Calculated properties

We ran DFT (PBEsol) on SnSi5C6 (Pmm2) and found that its hole mass (harmonic mean over directions) is 0.596 m_e, its shear modulus (Hill average) is 162.3 GPa, its Young's modulus (Hill average) is 384.7 GPa, its Poisson's ratio (Hill average) is 0.185 and its Vickers hardness (empirical estimate) is 24.50 GPa.